Calculated properties

formula & symmetry & case & theory & remark & result \\
\hline
solid Al2(C11H21N3Si2)2(Me)2 (C11H21N3Si2 has SMILES C[Si](C)(C)N=c1cccc([N-][Si](C)(C)C)[n-]1) & - & molecular crystal, space group P21/c, Z = 4 in the primitive cell & rev-vdW-DF2 & - & ⟨Al–N⟩ 1.915 Å; ⟨Al–C⟩ 1.962 Å; minimum intermolecular C–H distance 2.78 Å; shortest nonbonded H...H distance between molecules 2.21 Å; shortest nonbonded C...C distance between molecules 3.36 Å; minimum intermolecular Al–C distance 4.23 Å \\
elementary step *SiBr2Cl → *SiBrCl + *Br over Sc/Si-terminated ScSi(010) (lattice parameters ordered c < a < b) & - & - & harmonic transition-state theory on rev-vdW-DF2 & this method missed its lab check on barriers; the saddle has no imaginary mode on a rigid slab; the barrier may be too low, as DFT didn't follow the whole path & log10 kf(200 °C) in s⁻¹ 12.2; log10 kf(300 °C) in s⁻¹ 12.2; log10 kf(400 °C) in s⁻¹ 12.3; log10 kb (s⁻¹ per site, unit coverages) at 300 °C 0.8 \\
SiO2 on the polar planes of GaN & - & Ga atom (bonded to 3 N at 1.97 to 2.00 Å and 1 Ga at 2.66 Å; 1.8 Å from the defect's centre; 3.6 Å into the GaN from the interface at the Ga face (0001) of GaN) at an N vacancy (charge -1; 3.9 Å into the GaN from the interface at the Ga face (0001) of GaN) in a stack & r²SCAN ΔSCF on HSE06 geometries & atoms' shifts narrowly missed their lab check; one small model of the interface & EB(Ga 2p) − ⟨EB⟩(Ga 2p inside defect-free GaN) -0.84 eV \\
amorphous GaZnO_x (Ga/Zn = 5/1) & - & Zn atom (bonded to 4 O; 3.26 Å from the defect) at an O vacancy with one H 2.1 Å away (charge -1; as H on metal; the missing O was bonded to 3 Ga; the metals nearest to the vacant site are Ga at 1.5 Å, Ga at 1.6 Å, Ga at 2.1 Å, Ga at 3.2 Å and Zn at 3.3 Å) & r²SCAN & not checked against measurements; a learned potential made the glass; metals trap two of the electrons; without the cell's charged background, about 0.2 eV higher per unit of positive charge; with the core hole its sign may differ & initial-state Zn 1s core-level binding energy shift relative to the Zn average in the defect-free film -0.05 eV; Zn 1s binding energy shift in the initial-state approximation, relative to the same atom without the defect -0.20 eV \\
reaction RhCp(CO)2* → RhCp(CO)* + CO* on Rh(211) precovered with 11.2 H per nm² & - & slab cell with a surface area of 1.78 nm² & r²SCAN+rVV10//rev-vdW-DF2 & the same calculation in rev-vdW-DF2 missed its lab check on clean surfaces' barriers; the slab's lower magnetic state isn't used & ETS − E(gas-phase reactant) -4.16 eV; transition-state destabilisation relative to the clean surface, both energies referenced to the gas (positive = less stable) 1.04 eV \\
monoclinic hafnium dioxide & P2_1/c, no. 14 & Mg(Hf)–Nb(Hf), q = -1 & r²SCAN & - & q_Bader(Hf) for one atom 3.2 Å from the defect center 2.64 e; O Bader charge averaged over 2 atoms located 3.4 Å from the center of the defect -1.35 e; q_Bader(Hf) for one atom 3.6 Å from the defect center 2.63 e; q_Bader(O) for one atom 3.8 Å from the defect center -1.33 e; q_Bader(O) for one atom 4.0 Å from the defect center -1.35 e; Hf Bader charge averaged over 2 atoms located 4.4 Å from the center of the defect 2.65 e \\
amorphous indium gallium zinc oxide with an atomic ratio of In:Ga:Zn = 10:1:1 & - & O atom (bonded to 2 In and 2 Zn; 2.64 Å from the defect) at an O vacancy (charge +2; the missing O was bonded to 2 In and 1 Zn; nearest metals Zn at 1.9 Å, In at 2.2 Å, In at 2.3 Å, In at 3.2 Å and In at 3.5 Å) & r²SCAN & not checked against measurements; a learned potential made the glass; without the cell's charged background, about 0.2 eV higher per unit of positive charge; with the core hole its sign may differ & initial-state O 1s core-level binding energy shift relative to the O average in the defect-free film 0.52 eV; O 1s binding energy shift in the initial-state approximation, relative to the same atom without the defect 0.76 eV \\
amorphous InZnO_x (In/Zn = 5/1) & - & O atom (bonded to 4 In at 2.12 to 2.62 Å), defect-free quenched configuration #3 & r²SCAN & such values missed their lab check; a learned potential made the glass & NQCC C_Q for ¹⁷O 3.73 MHz; ηQ 0.29 \\
thermal ALD of Ni2Al3 on Al-terminated Ni2Al3(10-11) from Ni(EtCp)2, then Al(CH3)3, then H2 & - & doses: 10 Pa for 2 s then 100 Pa for 10 s then 100 Pa for 10 s, with 5 s purges & a mean-field microkinetic model on optB88-vdW//rev-vdW-DF2 (worse than guessing on published processes) & this model missed its lab check; the model has no sink for the precursor's carbon, so any that stays limits growth; no growth of Ni2Al3, with solid C favoured; that may be false, as this functional puts deposition too far uphill & net areal density of Al atoms added per cycle at 200 °C 0.00 atoms/nm²; net areal density of Ni atoms added per cycle at 200 °C 0.00 atoms/nm²; net areal density of Al atoms added per cycle at 300 °C 0.00 atoms/nm²; net areal density of Ni atoms added per cycle at 300 °C 0.00 atoms/nm² \\
aqueous oxidation of the Si-Si bond of SiF3-SiF3 (a cluster model of silicon) by peracetic acid & - & extra explicit H2O: 3, etchant: 1 mol/L, reaction type: multistep oxidation & ωB97M-V/SMD//B3LYP-D4 & this method missed its lab check; no saddle was found, so a constrained structure stands in for it & electronic energy of the fourth transition state relative to the separated reactants (Si-O breaks and H transfer) -71.0 kJ/mol \\
amorphous GaZnO_x (Ga/Zn = 1/2) & - & O atom (neighbours Zn at 1.93 Å (which has 3 O), Zn at 1.95 Å (4 O), Zn at 1.98 Å (5 O), Zn at 2.01 Å (4 O); 2.67 Å from the defect) at an O vacancy holding one H (charge -1; as H on metal; the missing O was bonded to 1 Ga and 3 Zn; nearest metals Zn at 1.8 Å, Zn at 1.9 Å, Ga at 2.3 Å, Zn at 2.4 Å and Zn at 3.3 Å) & HSE06 ΔSCF on r²SCAN geometries & not checked against measurements; a learned potential made the glass; metals trap two of the electrons, and in HSE06 such forms are almost never as stable as charge +1; includes a lasting rearrangement of the glass; without the cell's charged background, about 0.2 eV higher per unit of positive charge & O 1s core-level shift (CLS) from the mean O binding energy in the pristine film -0.57 eV \\
the reaction Zr(MeCp)2(CH3)* → Zr(MeCp)(CH3)* + (MeCp)* on Al-terminated D023-ZrAl3(110) & - & - & rev-vdW-DF2 & the barrier may be far too high, as the path may not begin at the reactant's lowest pose; an earlier saddle may be higher & breaking Zr-C bond distance at the TS 3.62 Å; magnitude of the imaginary frequency at the transition state in the rigid-slab approximation 31 cm-1; net Bader charge on the adsorbate in the activated complex -0.83 e; E_ZPE(TS) − E_ZPE(IS) -0.09 eV \\